First-principles data

* lone Mo adatom on Mo(110) capped with one pseudomorphic Ru monolayer: RPBE (remark: the same calculation in r2SCAN+rVV10 missed its lab check on metal adatoms; the added element's arrangement is assumed) energy change on adsorbing an isolated atom on the surface (negative if bound) -4.785 eV
* CoSi (space group P2₁3), Ge randomly substituted for Si, concentration 6% on the silicon sublattice, 3.1 per 100 sites overall: PBEsol Fermi-level DOS per atom 0.17 states/(eV atom)
* amorphous InGaZnO4 with 6.9 OH per nm², inhibitor layer of (dimethylamino)trimethylsilane (bound by SiMe3(NMe2) + H* → SiC3H9* + C2H7N), 1.16 nm² cell: HSE06-D3(BJ)//r2SCAN+rVV10 (remark: r2SCAN+rVV10 missed its lab check on layers' densities and losses; one patch of a glass that a learned potential made; the slab has a lower form) reaction energy per additional molecule on increasing the coverage from 0 to 0.9 nm⁻² -1.12 eV, reaction energy per additional molecule on increasing the coverage from 0.9 to 1.7 nm⁻² -1.06 eV, reaction energy per additional molecule on increasing the coverage from 1.7 to 2.6 nm⁻² -1.09 eV, reaction energy per additional molecule on increasing the coverage from 2.6 to 3.4 nm⁻² -0.62 eV, reaction energy per additional molecule on increasing the coverage from 3.4 to 4.3 nm⁻² 0.69 eV
* bare θ-TaN(0001), ending in Ta, etch step HCl(g) → Cl (on 3 Ta) + H (on 3 Ta) (HCl breaking its H-Cl bond), A = 0.89 nm² per surface cell: RPBE//r2SCAN+rVV10 (remark: not checked against measurements; its electronic state is in doubt; the surface is metastable, as it has a lower form) E(product) − E(separated reactants) -3.17 eV
* hydroxylated α-Al₂O₃(0001) surface with 15.3 bridging OH groups per nm², band of the antisymmetric Hf-Cl stretch of Cl bonded to Hf (one mode per cell) at the reacting site after the step O-H* + HfCl4 → O-HfCl3* + HCl, A_cell = 1.4 nm²: r2SCAN+rVV10 (remark: the product may have lower forms) average length of the stretching bonds 2.406 Å, Cartesian interatomic force constant along the bond 9.1 eV/Å²
* amorphous mixed oxide of indium, gallium and zinc in the atomic proportions 3:1:2, In atom (with a share of the trapped electrons; neighbours O at 2.11, 2.15, 2.16, 2.28 and 2.41 Å; nearest metal In at 2.98 Å; 2.26 Å from the defect) at an O vacancy holding one H (charge -1; as H on metal; the missing O was bonded to 4 In; nearest metals In at 1.9 Å, In at 2.0 Å, In at 2.3 Å, In at 2.3 Å and Ga at 3.5 Å): r2SCAN ΔSCF (remark: not checked against measurements; a learned potential made the glass; metals trap two of the electrons, and in HSE06 such forms are almost never as stable as charge +1; without the cell's charged background, about 0.2 eV higher per unit of positive charge) In 3d chemical shift in binding energy, referenced to the average of all In sites in the defect-free film -0.20 eV
* gaseous FeCpH⁺, rearranged, cation of: (cyclopentadienyl)hydridoiron: ωB97M-V//ωB97X-D3(BJ) ground-state spin multiplicity (2S + 1) 4
* CCHO_ads on ruthenium (101̄1): rev-vdW-DF2 sum of net atomic Bader charges over the adsorbate -1.05 e, adsorbate-induced work function change, one adsorbate per 0.93 nm² -0.13 eV, largest harmonic frequency of the adsorbed species 3019 1/cm
* ZnF₂ bulk phase (space group P42/mnm), etch reaction ZnF2(s) + 2 Hhfac(g) → Zn(hfac)2(g) + 2 HF(g): r2SCAN+rVV10 (remark: a structure isn't fully relaxed) overall energy of reaction per atom etched 1.52 eV
* solution-phase Si-Si bond oxidation of Si(SiH₃)(OH)F-SiH₃ (Si cluster model, oxidizer: H₂O₂, solvent: water), with 3 extra water molecules treated explicitly, 1 mol L⁻¹ etchant, oxidation via a multistep mechanism: LC-ωPBE-D3(BJ)/SMD//B3LYP-D4 (remark: this method missed its lab check) relative Gibbs energy of the pre-reactive complex (25 °C, separated reactants as zero) 22.1 kJ/mol, free energy of the adduct intermediate relative to the isolated reactants at 25 °C 57.7 kJ/mol, TS2 free energy relative to the sum of the isolated reactants (Si-O forms as Si-Si and O-O break with H transfer, T = 25 °C) 112.8 kJ/mol, relative free energy of the product complex (PC) at 25 °C, with the sum of the isolated reactants set to zero -520.8 kJ/mol
* c-BAs, Al atom occupying a B lattice site, with 1 × 10²⁰ cm⁻³ of charge-neutral defects: PBEsol (partly with r2SCAN force constants) + T-matrix and Boltzmann transport (remark: the same calculation in r2SCAN missed its lab check) κL reduction at 300 K 85 %, Δ(1/κ) at 300 K 4.6 m K/kW
* the reaction Ir(acac)3* → Ir(acac)2* + acac* on Ir(111) precovered with 1.2 acac per nm², 1.61 nm² cell, acac: acetylacetonate: r2SCAN+rVV10//rev-vdW-DF2 (remark: the same calculation in rev-vdW-DF2 missed its lab check on clean surfaces' barriers; the barrier may be far too high, as the path may not begin at the reactant's lowest pose; the clean surface was searched harder than the layer; DFT didn't follow the whole path; the clean surface's value is doubtful) coverage-induced shift of the transition-state energy from its clean-surface value, both relative to the gas phase 0.36 eV
* Pd₅InAs (space group P4/mmm), cell and coordinates from the r²SCAN meta-GGA: PBEsol + Boltzmann transport with a constant relaxation time (remark: the same calculation in r2SCAN missed its lab check on Hall coefficients for a constant mean free path; a component's sign depends on the scattering that is assumed) ordinary RH (B ∥ a, B → 0, 295 K) 2.61 ×10⁻¹⁰ m³/C, ordinary Hall resistivity per unit field ρH/B at 295 K for weak B along c (negative for electron-like conduction) 3.89 ×10⁻¹⁰ m³/C, ordinary RH at 295 K (low-field limit, directional average, negative if electron-like) 3.04 ×10⁻¹⁰ m³/C
* Mo(HCl)(NH)Cl₄ adsorbate on the mixed molybdenum/nitrogen termination of beta-Mo₂N(001): r2SCAN+rVV10//rev-vdW-DF2 (remark: the same calculation in rev-vdW-DF2 missed its lab check; may include the slab's own magnetism) formation energy referenced to solid Mo and gas-phase HCl, NH₃ and H₂ -6.50 eV
* hydroxylated rutile SnO2(110), with 4.7 terminal OH and 4.7 bridging OH per nm², reaction O-GaMe2* + H2O → O-GaMe(OH)* + CH4 (co-reactant's ligand exchange; following O-H* + GaMe3 → O-GaMe2* + CH4; the grafted Ga is bonded to one O and one OH of the surface), 1.29 nm² cell: r2SCAN+rVV10 (remark: sensitive to the slab's thickness) Ga-O bond length of the newly formed bond in the product 1.84 Å, H-O bond length of the newly formed bond in the product 1.10 Å
* amorphous indium-zinc oxide (1:3 In:Zn), Zn atom (bonded to 4 O; 2.60 Å from the defect) at interstitial H (charge -1; as a hydroxyl; nearest metals Zn at 2.6 Å, In at 2.7 Å, In at 2.8 Å, Zn at 2.9 Å and Zn at 2.9 Å): HSE06 on r2SCAN geometries (remark: such values missed their lab check; a learned potential made the glass; it may ionize in a larger cell; metals trap two of the electrons, and in HSE06 such forms are almost never as stable as charge +1) nuclear quadrupole coupling constant C_Q of ⁶⁷Zn 10.4 MHz
* amorphous mixed oxide of indium, gallium and zinc in the atomic proportions 1:3:2, In atom (with a share of the trapped electrons; neighbours O at 2.05, 2.23, 2.37 and 2.63 Å; nearest metal In at 2.90 Å; 1.44 Å from the defect) at an O vacancy holding one H (charge -1; as H on metal; the missing O was bonded to 2 In and 1 Ga; nearest metals In at 1.4 Å, In at 1.8 Å, Ga at 2.3 Å, Zn at 3.4 Å and Zn at 3.4 Å): HSE06 ΔSCF on r2SCAN geometries (remark: not checked against measurements; a learned potential made the glass; metals trap two of the electrons, and in HSE06 such forms are almost never as stable as charge +1; without the cell's charged background, about 0.2 eV higher per unit of positive charge) In 3d chemical shift in binding energy, referenced to the average of all In sites in the defect-free film -0.41 eV
* beta-Si₃N₄, Ir atom occupying a Si lattice site, charge +1, atom: Si with 4 N at 1.70 to 1.76 Å, 2.9 Å from the defect: HSE06 ΔSCF on r2SCAN geometries (remark: such values missed their lab check; the frozen core may make Si's shifts 10 to 20% too large) ΔBE(Si 2p) vs. defect-free bulk 0.71 eV
* an isolated pair of neutral P and W atoms, lowest electronic state found, the interaction energy over the bare nuclei's repulsion: scalar-relativistic r2SCAN (remark: not checked against measurements; lacks spin-orbit coupling, which matters here) screening function at an interatomic distance of 0.9 Å 0.0109, screening function at an interatomic distance of 1 Å 0.00757, screening function at an interatomic distance of 1.1 Å 0.00527, screening function at an interatomic distance of 1.2 Å 0.00367, screening function at an interatomic distance of 1.3 Å 0.00248, screening function at an interatomic distance of 1.4 Å 0.00160
* interstitial H near the amorphous-SiO₂-on-amorphous-InGaZnO₄ interface (model 2), host a-SiO₂, depth from interface 1: 1.5 Å, bonded neighbors: 1 O at q = +1, 1 O at q = -1: HSE06 (remark: one site in one model; one charge is only metastable; includes a wider rearrangement of the stack; the H stays a proton, with its electrons on the stack's own atoms; its depth differs with its charge; this method missed its lab check; includes rebonding) ΔQ (+1/-1) 19.3 amu^½ Å
* gas-phase ion-pair formation e⁻ + GaH(OEt) → Ga(OEt)⁺ + H⁻ + e⁻: ωB97M-V//ωB97X-D3(BJ) (remark: not checked against measurements) reaction threshold energy from thermochemistry at 0 K 9.03 eV
* dissociative electron attachment to gas-phase Ru(CO)₃ producing Ru(CO)₂⁻ and CO: PBE0-D3(BJ)//ωB97X-D3(BJ) (remark: not checked against measurements) reaction threshold energy from thermochemistry at 0 K 0.42 eV
* Al (space group Fm3̄m), (401) face, miscut from (100), without reconstruction: r2SCAN+rVV10 on rescaled PBEsol geometries (remark: not checked against measurements) work function φ 4.35 eV; vs expt.: Al (fcc, Fm-3m): work function = 4.08 eV
* CH₃ overlayer on IrAl(110) with both Al and Ir exposed, lateral cell area: 1.02 nm²: RPBE//rev-vdW-DF2 (remark: not checked against measurements; the surface itself rearranges; at best metastable in rev-vdW-DF2; a forced packing, past saturation) mean adsorption energy per adsorbate at 13.7 per nm² (negative values mean binding) -0.27 eV